Simulation summary

Calculations on cubic zinc-blende GaN with 25% of the cations substituted by Mg and 25% by Zr (fully relaxed, single Ga₂₄Mg₁₂Zr₁₂N₄₈ SQS) with HSE06 on r2SCAN+rVV10 geometries (remark: not checked against measurements) yield a relative energy (wurtzite phase = 0) of 70.9 meV per formula unit. With rev-vdW-DF2 on r2SCAN+rVV10 geometries, we obtain for the reaction Si-CH3 + H2 → Si-H + CH4 of one molecule with one Si-CH3 bond in OSG (SiCOH) with one methyl group per three Si atoms (modeled as Si₃₀C₁₀O₅₅H₃₀) (mean of representative bonds, n = 3) (remark: the same calculation in r2SCAN+rVV10 missed its lab check on reaction energies; the glass is a bond-switching model) an overall reaction energy from the separated molecule and glass to the reacted glass and gaseous by-product (negative if exothermic) of 0.01 eV. With r2SCAN, we obtain for the Σ67 (972)[-111] symmetric tilt grain boundary in fcc Al a minimum Al-Al internuclear distance of 2.54 angstrom. Calculations on a lone Ir ad-atom directly on TaC(100), with no layer in between (unreacted with the surface) with PBEsol (remark: the same calculation in r2SCAN+rVV10 missed its lab check) yield a binding energy relative to the free atom (positive = bound) of 6.46 eV. With rev-vdW-DF2, we obtain for the reaction Ni(iPr-amd)2* → Ni(iPr-amd)* + iPr-amd* on Ni/Si-terminated NiSi(111) (iPr-amd: N,N'-diisopropylacetamidinate) (remark: this method puts whole depositions too far uphill) a ΔrE for separately adsorbed species of -2.69 eV. With LDA on r2SCAN+rVV10 geometries, we obtain for the short-circuited Ru(0001)/Pca2_1-Hf₀.₅Zr₀.₅O₂(111)/Ru(0001) heterostructure (6 cation planes thick, ordered alloy, hcp Ru strained to fit the film, abrupt single-domain model, polarization counted from cubic fluorite, with Si in place of all the outermost cations at its top interface, polarized away from the top interface) (remark: not checked against measurements; the film became distorted at an interface) a shift in the top-electrode electron injection barrier, referenced to the stoichiometric interface of -0.15 eV. With optB88-vdW//r2SCAN+rVV10, we obtain for the reaction Ru(dmbd)(CO)3 → Ru(CO)3* + dmbd* (Ru(dmbd)(CO)3 = tricarbonyl(2,3-dimethylbutadiene)ruthenium) at a full inhibitor layer of ethanol (bound by EtOH → C2H5O* + ½ H2; 6.7 per nm²), less one molecule per cell, on clean TiN(100) surface (surface cell area 1.78 nm²) (remark: not checked against measurements; a structure isn't fully relaxed; from a constrained structure, not a true saddle) a saddle-point energy relative to the isolated reactants of 1.50 eV and an ETS(inhibited) − ETS(uninhibited), each at its best site of 2.42 eV. With r2SCAN+rVV10, we obtain for the reaction MoO2Br* + H2 → MoHO2* + HBr on methylated amorphous SiO2 (a model of SiOCH), with 2.8 Si-CH3 and 1.4 OH per nm², carrying the product of O-H* + MoO2Br2 → O-MoO2Br* + HBr (1.45 nm² cell) (remark: one patch of a glass that a learned potential made; the slab may have a lower form) a H–Br separation at the saddle point for the bond that forms of 1.55 angstrom, a Mo–H separation at the saddle point for the bond that forms of 1.78 angstrom, a H-H distance at the transition state, for a bond that the reaction breaks of 1.20 angstrom, a dTS(Mo–Br) of the bond cleaved in the reaction of 3.06 angstrom, a lower bound on the imaginary frequency along the reaction coordinate at the transition state of 120 cm⁻¹ and a ZPE correction to the transition-state energy, relative to the separated reactants of 0.07 eV. With harmonic transition-state theory on rev-vdW-DF2, we obtain for the reaction Ru(cyclo[CCHCHCHCH])(Cp)* → Ru(Cp)* + cyclo[CCHCHCHCH]* on Ru/Si-terminated CsCl-type RuSi(110) (remark: this method missed its lab check on barriers; the saddle has no imaginary mode on a rigid slab; the barrier may be too low, as DFT didn't follow the whole path) a 200 °C forward rate constant, log10(k/s⁻¹) of 1.3, a 300 °C forward rate constant, log10(k/s⁻¹) of 3.3, a 400 °C forward rate constant, log10(k/s⁻¹) of 4.8 and a common logarithm of the rate constant of the back reaction in s⁻¹ per site, at 300 °C and unit coverages of 6.5. Calculations on the reaction Hf(NMe2)4 → Hf(NMe2)3* + NMe2* (Hf(NMe2)4 = tetrakis(dimethylamido)hafnium) at a full inhibitor layer of trimethoxy(propyl)silane (bound by Si(nPr)(OMe)3 → SiC6H15O3* + ½ H2; 1.8 per nm²) on clean (111) facet of Pt (1.67 nm² surface unit cell, gas-phase pressure of 10 Pa) with transition-state theory on r2SCAN+rVV10 (remark: not checked against measurements; an unconfirmed saddle; with estimated vibrations) yield a base-10 logarithm of the Arrhenius A factor for reaction from the adsorbed precursor state in s⁻¹ at 250 °C of 11.7 and a base-10 logarithm of the unimolecular rate constant from the adsorbed state in s⁻¹ at 250 °C of 1.1. With ωB97M-V//ωB97X-D3(BJ), we obtain for the gas-phase dissociation ZrCl3(NC4H8)⁻ → ZrCl3 + NC4H8⁻ (ligand: pyrrolidino) (remark: not checked against measurements) a 0 K dissociation energy of 4.37 eV. With r2SCAN, we obtain for hexagonal SiC (4H, P6₃mc) with 3.0×10²¹ P atoms/cm³ occupying 6.25% of the Si positions (charge-neutral periodic doping, quasicubic site bonded to 4 carbon atoms, cell fixed to the undoped r2SCAN lattice, dopant site symmetry 3m, no spin-orbit interaction) (remark: not checked against measurements; another form is close in energy, and other methods may prefer it; the Fermi level is uncertain) an EF − E_CBM of 0.409 eV.